Relaxed structures from a DFT study of interstitial Cu at the Te core of the Frank partial of interstitial type in CdTe (F-43m)

They can include metastable forms and reference structures, such as a clean host or a free molecule. Learned potentials proposed many of the starting structures, and made any amorphous part.

The defect in the dipole's cell (Cd312CuTe312, charge -3), relaxed in r2SCAN:
625
Lattice="24.1519 -24.6526 0.0031 23.9229 24.6526 -0.1369 0 0 18.5481" pbc="T T T"
Cd 33.387 -11.321 -0.052
Te 22.598 -0.452 -0.051
Cd 41.643 2.265 -0.101
Te 25.298 3.308 -0.056
Te 33.536 3.319 -0.071
Cd 28.022 4.222 -0.057
Cd 35.844 5.039 -0.07
Te 19.846 7.134 -0.057
Te 28.038 7.085 -0.092
Cd 22.568 8.004 -0.074
Te 22.664 10.862 -0.094
Cd 17.389 12.169 -0.071
Cd 25.511 -22.231 0.014
Cd 27.95 -18.437 -0.006
Te 27.925 -15.618 -0.019
Cd 30.62 -14.769 0.004
Te 30.622 -11.949 -0.027
Cd 25.304 -10.851 -0.032
Te 33.35 -8.475 -0.043
Cd 12.04 -8.149 -0.001
Te 25.334 -8.013 -0.041
Cd 36.136 -7.957 -0.026
Cd 28.041 -7.11 -0.036
Te 12.188 -5.322 0.018
Cd 6.772 -5.087 0.018
Te 36.078 -5.082 0.015
Te 28.095 -4.261 -0.037
Cd 30.839 -3.429 -0.028
Cd 22.623 -3.308 -0.046
Te 6.755 -2.265 0.02
Cd 4.088 -1.375 0
Te 30.849 -0.543 0.003
Cd 17.037 0.336 -0.05
Cd 33.578 0.352 -0.015
Cd 25.322 0.453 -0.034
Te 4.001 1.444 0.049
Te 16.988 3.324 0.029
Cd 19.715 4.247 -0.033
Te 9.037 5.248 -0.025
Te 11.845 8.495 0.038
Cd 14.68 8.746 -0.008
Te 14.615 11.622 -0.04
Cd 11.811 5.728 0.411
Cd 37.727 1.978 1.075
Cd 40.477 -1.375 2.023
Cd 13.623 -1.041 2.028
Te 43.103 -2.34 2.119
Cd 45.501 2.389 2.134
Cd 39.956 5.748 2.146
Cd 34.549 8.662 2.148
Cd 24.13 23.225 2.15
Cd 15.945 -7.564 2.248
Te 40.235 -5.804 2.18
Cd 42.982 -5.147 2.169
Te 16.002 -4.711 2.192
Te 40.338 1.409 2.21
Te 8.223 1.599 2.226
Cd 32.127 4.275 2.242
Te 37.395 4.515 2.229
Te 23.964 7.076 2.234
Te 32.091 7.182 2.202
Cd 26.664 8.01 2.226
Te 26.725 10.866 2.205
Te 18.63 11.065 2.245
Te 34.68 11.509 2.165
Cd 21.354 11.855 2.227
Cd 29.386 11.891 2.191
Te 21.4 14.698 2.2
Te 29.448 14.747 2.18
Cd 24.088 15.597 2.19
Cd 32.035 15.948 2.175
Cd 16.078 16.032 2.213
Te 24.099 18.433 2.169
Cd 26.748 19.417 2.172
Te 24.21 -23.26 2.282
Te 21.4 -19.45 2.295
Cd 24.025 -18.426 2.294
Te 16.009 -16.087 2.297
Te 31.928 -15.762 2.298
Te 23.966 -15.602 2.292
Cd 18.605 -14.925 2.287
Cd 26.627 -14.636 2.297
Te 34.677 -12.296 2.29
Te 18.656 -12.092 2.278
Cd 13.289 -11.802 2.296
Te 26.632 -11.807 2.288
Cd 21.263 -10.933 2.281
Cd 29.339 -10.937 2.295
Te 13.44 -8.965 2.299
Te 37.426 -9.048 2.287
Te 21.303 -8.088 2.271
Te 29.358 -8.102 2.285
Cd 32.112 -7.361 2.283
Cd 23.974 -7.083 2.278
Te 8.223 -5.873 2.305
Te 32.139 -4.495 2.29
Te 24.015 -4.235 2.267
Cd 18.546 -3.392 2.268
Cd 26.725 -3.319 2.282
Te 2.845 -2.401 2.314
Cd 8.073 -1.195 2.257
Te 34.876 -0.899 2.346
Te 18.488 -0.513 2.269
Te 26.733 -0.465 2.284
Cd 29.464 0.427 2.319
Cd 21.187 0.474 2.263
Cd 5.503 2.401 2.269
Te 21.155 3.335 2.277
Te 29.429 3.295 2.264
Te 12.814 4.015 2.347
Cd 23.891 4.219 2.266
Cd 15.587 4.549 2.305
Te 5.073 5.205 2.294
Cd 7.735 6.072 2.346
Te 15.811 7.481 2.299
Cd 18.558 8.195 2.272
Cd 10.531 9.543 2.335
Cd 13.346 12.737 2.285
Cd 10.792 -4.597 2.363
Cd 34.927 -3.83 2.351
Te 10.871 -1.769 2.514
Cd 37.035 0.009 4.011
Te 39.035 -2.051 4.35
Cd 44.38 -1.419 4.446
Cd 25.515 -22.236 4.549
Cd 38.901 -4.84 4.499
Te 4.006 1.44 4.495
Te 44.287 1.389 4.459
Te 41.391 5.069 4.475
Cd 11.906 5.597 4.521
Te 28.037 7.082 4.547
Te 35.954 7.9 4.468
Cd 30.709 8.098 4.522
Cd 38.486 9.24 4.481
Te 22.686 10.872 4.539
Te 30.75 10.973 4.509
Cd 25.373 11.798 4.523
Cd 33.287 12.292 4.489
Te 25.421 14.645 4.505
Te 17.373 15.017 4.533
Cd 28.079 15.644 4.494
Cd 20.114 15.713 4.516
Te 20.125 18.534 4.488
Te 28.095 18.484 4.482
Cd 22.805 19.418 4.487
Te 22.858 22.247 4.464
Te 25.312 -19.413 4.605
Cd 20.078 -18.531 4.614
Cd 27.956 -18.444 4.612
Te 20.007 -15.72 4.611
Te 27.934 -15.623 4.604
Cd 30.635 -14.781 4.61
Cd 22.636 -14.66 4.609
Te 14.693 -12.571 4.611
Te 30.628 -11.957 4.608
Te 22.629 -11.828 4.604
Cd 17.247 -11.277 4.587
Cd 33.391 -11.313 4.635
Cd 25.302 -10.851 4.606
Te 9.495 -9.523 4.63
Te 33.352 -8.468 4.609
Te 17.346 -8.432 4.555
Cd 12.045 -8.215 4.622
Te 25.332 -8.013 4.599
Cd 36.138 -7.951 4.611
Cd 19.924 -7.183 4.59
Cd 28.04 -7.11 4.605
Cd 6.784 -5.068 4.585
Te 19.961 -4.324 4.567
Te 28.093 -4.262 4.604
Cd 14.697 -3.944 4.585
Cd 30.839 -3.433 4.609
Cd 22.633 -3.308 4.582
Te 6.831 -2.246 4.582
Cd 4.154 -1.375 4.606
Te 14.595 -1.098 4.596
Te 22.605 -0.454 4.577
Te 30.848 -0.546 4.645
Cd 33.575 0.352 4.629
Cd 17.084 0.453 4.587
Cd 25.327 0.454 4.598
Cd 41.633 2.27 4.558
Te 25.301 3.309 4.587
Te 33.535 3.319 4.566
Te 16.977 3.384 4.598
Cd 28.024 4.22 4.582
Cd 19.711 4.266 4.588
Cd 35.84 5.044 4.569
Te 9.069 5.159 4.625
Te 19.888 7.153 4.575
Cd 22.601 8.012 4.554
Te 11.832 8.444 4.573
Cd 14.655 8.738 4.637
Te 14.612 11.626 4.595
Cd 17.382 12.18 4.557
Te 12.182 -5.39 4.68
Te 36.082 -5.076 4.655
Cd 9.256 2.358 4.81
Cd 11.575 -0.999 5.126
Te 11.848 1.694 5.744
Cd 37.714 1.984 5.664
Cd 40.47 -1.374 6.667
Te 40.227 -5.808 6.819
Cd 42.973 -5.147 6.809
Te 43.096 -2.339 6.764
Cd 45.56 2.384 6.756
Cd 39.947 5.751 6.786
Te 32.088 7.177 6.843
Cd 34.548 8.651 6.794
Te 26.71 10.853 6.847
Te 34.677 11.496 6.81
Cd 29.373 11.858 6.83
Te 21.428 14.744 6.836
Te 29.405 14.709 6.82
Cd 24.118 15.623 6.825
Cd 31.987 15.883 6.805
Te 24.119 18.454 6.804
Cd 26.772 19.434 6.797
Cd 24.139 23.246 6.766
Te 24.28 -23.236 6.89
Te 21.401 -19.456 6.927
Te 29.224 -19.403 6.933
Cd 24.02 -18.427 6.917
Te 16.003 -16.083 6.943
Te 31.928 -15.75 6.925
Te 23.974 -15.602 6.922
Cd 18.596 -14.912 6.924
Cd 26.639 -14.645 6.924
Te 34.685 -12.397 6.926
Te 18.639 -12.078 6.918
Cd 13.292 -11.832 6.936
Te 26.634 -11.813 6.921
Cd 21.253 -10.934 6.922
Cd 29.341 -10.944 6.925
Te 37.417 -9.056 6.924
Te 13.437 -9 6.943
Te 21.294 -8.087 6.913
Te 29.363 -8.106 6.921
Cd 15.972 -7.672 6.9
Cd 32.115 -7.35 6.929
Cd 23.966 -7.081 6.915
Te 8.085 -5.955 6.939
Te 16.116 -4.826 6.854
Te 32.146 -4.486 6.93
Te 24.004 -4.233 6.909
Cd 18.6 -3.387 6.889
Cd 26.717 -3.32 6.92
Te 2.858 -2.384 6.907
Te 18.52 -0.512 6.882
Te 26.724 -0.466 6.925
Cd 21.209 0.48 6.894
Te 7.641 1.43 6.904
Te 40.306 1.408 6.853
Cd 5.039 2.441 6.905
Te 21.143 3.339 6.907
Te 29.428 3.292 6.904
Cd 23.879 4.219 6.902
Cd 32.127 4.271 6.883
Te 37.391 4.504 6.864
Cd 15.785 4.648 6.931
Cd 7.774 6.092 6.928
Te 23.959 7.075 6.881
Te 15.969 7.621 6.913
Cd 26.659 7.999 6.867
Cd 18.678 8.32 6.895
Cd 10.572 9.398 6.932
Te 18.692 11.168 6.877
Cd 21.418 11.91 6.86
Cd 13.334 12.732 6.914
Cd 16.069 16.026 6.851
Cd 10.696 -4.885 7.024
Cd 34.935 -3.815 6.989
Cd 8.009 -1.343 6.991
Te 34.903 -0.882 6.984
Cd 29.455 0.423 6.957
Te 13.037 4.888 6.951
Te 10.637 -2.132 7.455
Te 11.793 1.676 8.571
Te 14.594 -1.108 8.685
Cd 37.037 0.02 8.697
Te 39.033 -2.054 8.995
Cd 38.901 -4.844 9.142
Cd 14.723 -3.921 9.126
Cd 44.398 -1.419 9.079
Te 44.309 1.39 9.073
Cd 9.141 2.395 9.058
Te 41.395 5.069 9.106
Te 35.957 7.893 9.112
Cd 38.483 9.247 9.131
Cd 33.283 12.289 9.132
Cd 28.063 15.625 9.144
Te 20.131 18.54 9.124
Te 28.052 18.462 9.132
Cd 22.812 19.427 9.12
Te 22.882 22.256 9.091
Te 25.29 -19.402 9.245
Cd 20.081 -18.528 9.245
Cd 27.935 -18.434 9.24
Te 20.007 -15.717 9.241
Te 27.934 -15.615 9.246
Cd 30.64 -14.78 9.242
Cd 22.639 -14.664 9.24
Te 30.63 -11.957 9.243
Te 22.631 -11.833 9.237
Cd 17.246 -11.289 9.25
Cd 33.402 -11.344 9.24
Cd 25.303 -10.854 9.237
Te 33.354 -8.492 9.24
Te 17.352 -8.443 9.24
Te 25.332 -8.015 9.231
Cd 36.136 -7.956 9.249
Cd 19.923 -7.174 9.233
Cd 28.039 -7.112 9.236
Te 19.95 -4.314 9.228
Te 28.093 -4.264 9.237
Cd 30.838 -3.432 9.246
Cd 22.627 -3.308 9.23
Te 22.593 -0.453 9.225
Cd 17.033 0.396 9.178
Cd 25.317 0.453 9.242
Cd 41.654 2.271 9.168
Te 25.294 3.307 9.223
Te 33.536 3.317 9.206
Te 16.978 3.357 9.242
Cd 28.019 4.218 9.22
Cd 19.706 4.257 9.227
Cd 35.847 5.032 9.21
Te 9.053 5.197 9.247
Te 19.885 7.146 9.214
Te 28.034 7.08 9.189
Cd 22.598 8.006 9.208
Cd 30.707 8.095 9.164
Cd 14.661 8.745 9.19
Te 22.679 10.866 9.183
Te 30.747 10.971 9.151
Te 14.62 11.635 9.227
Cd 25.367 11.787 9.17
Cd 17.389 12.188 9.196
Te 25.406 14.634 9.15
Te 17.377 15.024 9.173
Cd 20.118 15.718 9.155
Cd 25.425 -22.224 9.26
Te 14.684 -12.564 9.271
Te 9.486 -9.527 9.262
Cd 12.061 -8.284 9.293
Te 12.261 -5.462 9.303
Cd 6.744 -5.123 9.28
Te 36.081 -5.082 9.29
Te 6.663 -2.308 9.279
Cd 4.016 -1.381 9.273
Cu 11.703 -0.722 9.331
Te 30.848 -0.546 9.279
Cd 33.576 0.35 9.26
Te 3.898 1.432 9.265
Cd 11.883 5.676 9.348
Te 11.832 8.502 9.309
Cd 37.739 1.972 10.367
Cd 13.744 -0.952 11.247
Cd 40.484 -1.374 11.299
Cd 42.982 -5.146 11.448
Te 43.111 -2.338 11.398
Cd 45.49 2.39 11.415
Cd 39.962 5.746 11.426
Cd 34.548 8.66 11.43
Cd 32.03 15.944 11.445
Te 24.089 18.433 11.447
Cd 24.105 23.231 11.436
Te 21.302 -8.09 11.549
Cd 15.95 -7.597 11.542
Te 40.235 -5.807 11.459
Te 16.027 -4.742 11.509
Cd 10.782 -4.626 11.534
Te 24.014 -4.237 11.545
Cd 18.558 -3.388 11.545
Cd 7.963 -1.255 11.52
Te 18.458 -0.507 11.518
Cd 21.169 0.472 11.532
Te 40.358 1.411 11.484
Te 7.91 1.532 11.47
Cd 5.247 2.427 11.531
Te 21.139 3.334 11.547
Te 29.427 3.295 11.541
Te 12.825 4.146 11.515
Cd 23.879 4.215 11.543
Cd 32.126 4.274 11.52
Te 37.4 4.514 11.509
Cd 15.609 4.574 11.509
Cd 7.721 6.103 11.528
Te 23.961 7.073 11.529
Te 32.089 7.181 11.484
Te 15.82 7.499 11.528
Cd 26.662 8.007 11.509
Cd 18.566 8.206 11.514
Te 26.722 10.862 11.489
Te 18.631 11.072 11.512
Te 34.676 11.507 11.455
Cd 21.355 11.858 11.495
Cd 29.384 11.887 11.47
Cd 13.34 12.73 11.541
Te 21.397 14.7 11.475
Te 29.442 14.744 11.457
Cd 24.084 15.598 11.466
Cd 16.073 16.027 11.492
Cd 26.74 19.413 11.451
Te 24.2 -23.253 11.57
Te 21.392 -19.449 11.567
Te 29.2 -19.414 11.562
Cd 24.015 -18.424 11.566
Te 16.012 -16.088 11.582
Te 31.921 -15.739 11.572
Te 23.966 -15.6 11.562
Cd 18.607 -14.923 11.567
Cd 26.629 -14.637 11.558
Te 34.681 -12.346 11.587
Te 18.654 -12.09 11.565
Cd 13.29 -11.816 11.603
Te 26.632 -11.808 11.558
Cd 21.263 -10.936 11.557
Cd 29.34 -10.941 11.557
Te 37.422 -9.056 11.563
Te 13.438 -8.979 11.636
Te 29.358 -8.105 11.555
Cd 32.113 -7.368 11.556
Cd 23.973 -7.085 11.551
Te 8.204 -5.875 11.569
Te 32.138 -4.501 11.565
Cd 34.926 -3.835 11.626
Cd 26.724 -3.321 11.556
Te 2.817 -2.404 11.606
Te 10.808 -1.76 11.551
Te 34.871 -0.904 11.622
Te 26.731 -0.467 11.558
Cd 29.461 0.427 11.592
Cd 10.547 9.476 11.621
Cd 37.031 0.005 13.283
Te 39.035 -2.052 13.622
Cd 44.38 -1.421 13.731
Cd 11.787 5.511 13.722
Te 35.958 7.903 13.748
Cd 38.9 -4.841 13.774
Te 19.959 -4.321 13.849
Te 14.583 -1.078 13.836
Te 22.598 -0.453 13.844
Te 3.959 1.433 13.844
Te 44.301 1.387 13.752
Cd 41.646 2.265 13.838
Te 33.537 3.32 13.841
Cd 35.843 5.047 13.846
Te 41.398 5.064 13.752
Te 19.847 7.141 13.847
Te 28.038 7.085 13.828
Cd 22.571 8.005 13.838
Cd 30.709 8.108 13.801
Cd 14.648 8.722 13.838
Cd 38.49 9.242 13.767
Te 22.666 10.863 13.816
Te 30.752 10.986 13.789
Cd 25.357 11.79 13.802
Cd 17.368 12.152 13.828
Cd 33.284 12.32 13.771
Te 25.413 14.638 13.782
Te 17.362 14.991 13.81
Cd 28.073 15.635 13.775
Cd 20.102 15.698 13.794
Te 20.12 18.521 13.766
Te 28.089 18.476 13.759
Cd 22.801 19.411 13.771
Te 22.859 22.242 13.758
Cd 25.472 -22.238 13.863
Te 25.299 -19.413 13.881
Cd 20.083 -18.533 13.895
Cd 27.937 -18.432 13.881
Te 20.012 -15.722 13.887
Te 27.92 -15.614 13.882
Cd 30.614 -14.766 13.872
Cd 22.641 -14.661 13.884
Te 14.701 -12.569 13.912
Te 30.624 -11.946 13.882
Te 22.633 -11.83 13.878
Cd 17.251 -11.265 13.878
Cd 33.391 -11.321 13.904
Cd 25.304 -10.853 13.877
Te 9.492 -9.488 13.909
Te 33.352 -8.476 13.884
Te 17.346 -8.419 13.863
Cd 12.014 -8.117 13.914
Te 25.334 -8.014 13.871
Cd 36.137 -7.957 13.886
Cd 19.927 -7.181 13.867
Cd 28.041 -7.112 13.875
Te 12.098 -5.277 13.948
Cd 6.782 -5.098 13.88
Te 36.081 -5.082 13.93
Te 28.093 -4.263 13.876
Cd 14.655 -3.949 13.85
Cd 30.838 -3.431 13.879
Cd 22.633 -3.307 13.86
Te 6.803 -2.272 13.876
Cd 4.126 -1.383 13.894
Te 30.846 -0.545 13.917
Cd 33.573 0.353 13.901
Cd 17.123 0.464 13.862
Cd 25.322 0.453 13.87
Cd 8.948 2.402 13.913
Te 25.296 3.308 13.862
Te 16.948 3.384 13.852
Cd 28.021 4.222 13.857
Cd 19.707 4.257 13.861
Te 8.968 5.2 13.89
Te 11.833 8.347 13.907
Te 14.593 11.596 13.864
Cd 11.606 -0.984 14.186
Te 11.72 1.859 14.201
Cd 37.715 1.982 14.931
Cd 40.467 -1.377 15.941
Te 43.091 -2.348 16.042
Te 40.223 -5.819 16.093
Cd 42.969 -5.156 16.085
Te 40.305 1.405 16.125
Cd 45.571 2.379 16.056
Te 37.394 4.5 16.139
Cd 39.951 5.743 16.063
Te 32.094 7.186 16.117
Cd 26.651 8.008 16.142
Cd 34.55 8.672 16.066
Te 26.715 10.864 16.121
Te 34.683 11.521 16.083
Cd 21.352 11.853 16.134
Cd 29.377 11.888 16.106
Te 21.402 14.696 16.11
Te 29.437 14.745 16.095
Cd 24.091 15.597 16.101
Cd 16.065 16.014 16.126
Cd 32.017 15.962 16.09
Te 24.119 18.433 16.08
Cd 26.773 19.422 16.084
Cd 24.151 23.239 16.057
Te 24.292 -23.242 16.219
Te 21.409 -19.46 16.207
Te 29.206 -19.397 16.209
Cd 24.028 -18.43 16.204
Te 16.014 -16.092 16.219
Te 31.902 -15.707 16.211
Te 23.972 -15.605 16.202
Cd 18.603 -14.913 16.2
Cd 26.633 -14.641 16.207
Te 34.685 -12.409 16.202
Te 18.651 -12.08 16.197
Cd 13.284 -11.77 16.209
Te 26.63 -11.812 16.198
Cd 21.262 -10.932 16.196
Cd 29.334 -10.94 16.201
Te 37.414 -9.072 16.199
Te 13.419 -8.931 16.216
Te 21.302 -8.086 16.187
Te 29.361 -8.103 16.195
Cd 15.958 -7.604 16.189
Cd 32.11 -7.342 16.194
Cd 23.973 -7.08 16.188
Te 8.155 -5.86 16.226
Te 16.059 -4.753 16.157
Te 32.144 -4.481 16.201
Te 24.007 -4.232 16.184
Cd 18.583 -3.384 16.162
Cd 26.72 -3.319 16.193
Te 2.871 -2.392 16.213
Cd 8.084 -1.395 16.225
Te 18.518 -0.508 16.162
Te 26.725 -0.465 16.195
Cd 29.456 0.426 16.23
Cd 21.21 0.475 16.167
Te 7.69 1.412 16.186
Cd 5.08 2.448 16.212
Te 21.134 3.336 16.182
Te 29.43 3.295 16.176
Cd 23.874 4.219 16.176
Cd 32.128 4.278 16.155
Cd 7.722 6.153 16.207
Te 23.947 7.076 16.156
Te 15.798 7.49 16.189
Cd 18.567 8.203 16.17
Cd 10.545 9.393 16.216
Te 18.623 11.066 16.152
Cd 13.334 12.716 16.189
Cd 10.684 -4.526 16.302
Cd 34.934 -3.817 16.262
Te 34.899 -0.884 16.254
Cd 15.871 4.538 16.257
Te 12.952 4.723 16.43
Te 10.79 -1.747 16.689
Te 12.012 2.127 16.947
Te 14.537 -0.927 18.042
Cd 37.035 0.02 17.957
Cd 9.238 2.494 18.224
Te 39.027 -2.055 18.266
Cd 38.898 -4.845 18.412
Cd 14.651 -3.764 18.404
Cd 44.398 -1.425 18.353
Te 44.298 1.383 18.355
Te 41.4 5.064 18.383
Te 35.96 7.899 18.378
Cd 30.709 8.108 18.433
Cd 38.485 9.257 18.393
Te 30.754 10.986 18.421
Cd 25.355 11.789 18.439
Cd 33.286 12.32 18.4
Te 25.412 14.637 18.421
Te 17.373 15.005 18.445
Cd 28.071 15.634 18.414
Cd 20.114 15.705 18.428
Te 20.129 18.527 18.396
Te 28.084 18.474 18.409
Cd 22.811 19.415 18.392
Te 22.879 22.243 18.369
Te 25.308 -19.41 18.526
Cd 20.085 -18.533 18.522
Te 20.011 -15.723 18.516
Cd 22.64 -14.663 18.519
Te 14.689 -12.554 18.522
Te 22.635 -11.832 18.513
Cd 17.248 -11.273 18.516
Te 9.501 -9.492 18.536
Te 17.353 -8.427 18.502
Cd 19.927 -7.168 18.503
Te 19.946 -4.31 18.496
